Calculated properties

Calculations on Li on Zn's site in Zn2AsBr [Pna21] with r²SCAN+rVV10, against HSE06's band edges yield an acceptor transition level relative to the valence band maximum of 0.95 eV and a distance of the deepest charge transition level from the closer band edge of 0.95 eV. With r²SCAN+rVV10, against HSE06's band edges, we obtain for a C-for-N substitution (CN) in BN [P63mc] an acceptor transition level relative to the valence band maximum of 1.20 eV and a depth of the deepest energy level introduced by carbon of 1.20 eV. With r²SCAN, against HSE06's band edges, we obtain for Li on Mg's site in Mg3B2N4 [I213] an acceptor transition level relative to the valence band maximum of 1.86 eV and a distance of the deepest charge transition level from the closer band edge of 1.86 eV. With r²SCAN, against HSE06's band edges, we obtain for a Ca-for-Pr substitution (Ca_Pr) in Pr3VO7 [P63] (remark: 4f levels left out) an acceptor transition level relative to the valence band maximum of 1.04 eV and a distance of the deepest charge transition level from the closer band edge of 1.04 eV.